DFT (PBEsol) gives ordered Zn₀.₅Cd₀.₅Ni₂O₄ [F4̄3m, cubic] a density of states within about 0.4 eV of the Fermi level of 0.533 states/eV per atom, a spin polarisation near the Fermi level of 74.90 % and a largest spin moment on one atom of 0.730 μB. r2SCAN meta-GGA gives In4Al2NSb5 [P3m1] a density of states within about 0.4 eV of the Fermi level of 0.121 states/eV per atom.